DFT results

SrNi₂Si (100) surface in Pmmn, film thickness 6.0 Å | DFT (r2SCAN) | E_surf: 1.38 J/m2
BaPtAl₆ in P4/mmm, neutral Al self-interstitial (Alᵢ), calculated in a cell of 32 atoms | MS1 | average DOS within approximately ±0.4 eV of the Fermi level: 0.307 states/eV per atom
Y₂Cu₂Ga in Cmmm | DFT (PBEsol) | K0: 80 GPa
K₂LiScCl₆ in I4/m, Tl dopant on a K site (Tl_K), 1/10 substitution | DFT (r2SCAN) | a-axis length: 6.955 Å | lattice parameter c: 10.26 Å | average of the 8 shortest interatomic distances from the doping site: 3.375 Å | atomic volume change ΔΩ/Ω0: 0.194 %